detailed balance with unit sticking on optB88-vdW//rev-vdW-DF2 run on CH3NCH2 adsorbed on Ni/Si-terminated NiSi(010) (axes b < a < c) (remark: the same calculation in rev-vdW-DF2 missed its lab check on binding energies) finished: log10 of the desorption rate constant in s⁻¹ (200 °C) = -6.7, log10 of the desorption rate constant in s⁻¹ (300 °C) = -2.4, log10 of the desorption rate constant in s⁻¹ (400 °C) = 0.6
ωB97M-V//ωB97X-D3(BJ) run on SiFBrI⁺ formation from gas-phase SiFBr2I (e⁻ + SiFBr2I → SiFBrI⁺ + Br + 2e⁻) (remark: not checked against measurements) finished: thermochemical threshold energy at 0 K = 11.51 eV
r2SCAN meta-GGA run on alpha-Al2O3 (R-3c), Mg on Al's site next to interstitial H, charge +2, C1 symmetry, local vibrational mode: the highest of 3, mainly a stretch of O-H finished: share of the mode's kinetic energy (on the defect's H) = 0.94, share of the mode's kinetic energy (on an O 1.00 Å from the defect's H) = 0.06, angle of the motion from the c axis (for the defect's H) = 37 degrees
ωB97X-D3(BJ) run on gaseous Mo(O)HCl⁺, quartet, rearranged, cation of: chlorohydridooxomolybdenum finished: zero-point energy = 0.393 eV
transition-state theory on optB88-vdW//r2SCAN+rVV10 run on amorphous HfO2 with 6.7 OH/nm², reaction [C6H6N]* + Hf(MeCp)2Me(OMe) → Me* + [C6H6N]Hf(MeCp)2(OMe) (Hf(MeCp)2Me(OMe) = methoxo(methyl)bis(methylcyclopentadienyl)hafnium) at a full inhibitor layer of aniline (bound by aniline + OH* → C6H6N* + H2O; 4.2 per nm²), lateral cell area 1.19 nm², under 10 Pa of gas (remark: not checked against measurements; a higher saddle may lie on the way; from a constrained structure, not a true saddle; one patch of a glass that a learned potential made; with estimated vibrations) finished: log10 of the net rate per site in s⁻¹, ignoring competing reactions (150 °C) = -23.7, log10 of the net rate per site in s⁻¹, ignoring competing reactions (250 °C) = -19.9, log10 of the net rate per site in s⁻¹, ignoring competing reactions (350 °C) = -17.4
rev-vdW-DF2 run on pristine Co(0001), ordered monolayer of the sulfonic acid C4H10O3S (R-SO3H → RSO3* + ½ H2, R = butyl), surface density 3.81 molecules per nm², 1 in each cell (remark: not checked against measurements; uncertain by about 0.2 μB) finished: change in the ferromagnetic slab's spin moment on coating = 0.1 μB per molecule
PBE0-D3(BJ)//ωB97X-D3(BJ) run on gas-phase DEA reaction SiClBr + e⁻ → SiBr⁻ + Cl (remark: not checked against measurements) finished: thermochemical threshold energy at 0 K = 2.94 eV
PBE0-D3(BJ) run on gas-phase reaction Zn(GeH3)Cl → ZnCl + GeH3 finished: bond dissociation enthalpy at 298 K = 282.2 kJ/mol, reaction entropy at 298 K and 1 bar = 153 J/(mol K)
rev-vdW-DF2//r2SCAN+rVV10 run on α-cristobalite SiO2(101) surface with a single-silanol density of 4.9 nm⁻², reaction O-Hf(C5H5)(NMe2)2* + O3 → O-Hf(C5H5)(NMe2)(NMeCH2-OOOH)* (oxidant's insertion; following O-H* + HfCp(NMe2)3 → O-Hf(C5H5)(NMe2)2* + HNMe2; the grafted Hf is bonded to one O of the surface), 1.63 nm² simulation cell (remark: not checked against measurements; a barrierless path may exist; a higher saddle may lie on the way; a lower path may exist; an electron probably moves on adsorption; one determinant describes ozone poorly; the surface has already gained unpaired spins) finished: activation barrier (from the adsorbed state) = 0.05 eV, overall barrier (largest rise from any state to a later one) = 0.05 eV
RPBE//rev-vdW-DF2 run on Cp/Mo(111), periodic surface cell of 1.55 square nanometres (remark: not checked against measurements) finished: mean formation energy per adsorbate (0.6 per nm², against CH4(g) and H2(g)) = 5.16 eV, mean formation energy per adsorbate (1.3 per nm², against CH4(g) and H2(g)) = 5.48 eV, mean formation energy per adsorbate (1.9 per nm², against CH4(g) and H2(g)) = 5.62 eV, mean formation energy per adsorbate (2.6 per nm², against CH4(g) and H2(g)) = 5.86 eV, mean formation energy per adsorbate (3.9 per nm², against CH4(g) and H2(g)) = 6.28 eV, mean formation energy per adsorbate (4.5 per nm², against CH4(g) and H2(g)) = 6.66 eV
rev-vdW-DF2//r2SCAN+rVV10 run on amorphous Si3N4 with 4.3×10¹⁴ cm⁻² NH2 and 4.3×10¹⁴ cm⁻² NH, (cyclopentadienyl)tris(dimethylamido)hafnium adsorbed on a full inhibitor layer of benzenethiol (bound by PhSH + NH2* → C6H5S* + NH3; 3.4 per nm²), 1.16 nm² periodic slab model (remark: not checked against measurements; one patch of a glass that a learned potential made; the slab has a lower form) finished: molecular adsorption energy (negative if bound) = -0.66 eV
PBE0-D3(BJ) run on gaseous Ba(iPrCp)2 finished: dipole moment = 4.06 D, HOMO energy = -5.56 eV, calculated HOMO-LUMO gap = 4.69 eV, zero-point energy = 877.4 kJ/mol, standard entropy at 298 K = 591 J/(mol K), harmonic wavenumber of the strongest infrared band = 761 cm-1